Calculated properties

formula & space group & system & theory & result \\
\hline
monoclinic Sr$_{2}$Cu$_{2}$Zn & C2/m & gold substituting for copper, 1 in 14 & r²SCAN & a-axis length 7.415 Å; b 9.541 Å; lattice parameter c 4.292 Å; ⟨d$_{NN}$⟩ (dopant site, 3-fold coordination) 2.704 Å; relative change in volume per atom 0.393 % \\
Ti2TaNbC4 & Pmm2 & P substituting for C (site 4 of 4), 1 in 16 & r²SCAN & a-axis length 3.142 Å; b 4.461 Å; lattice parameter c 6.284 Å; ⟨d$_{NN}$⟩ (dopant site, 6-fold coordination) 2.375 Å; relative change in volume per atom 3.096 % \\